First-principles data

Q: What does r²SCAN+rVV10 give for a stannite Cu<sub>2</sub>HgSiTe<sub>4</sub>(1 1 0) slab (I-42m, tetragonal) (HgSiTe<sub>2</sub>-terminated, with Te beneath, from the bulk band edges)?
A: The electron affinity is 4.67 eV.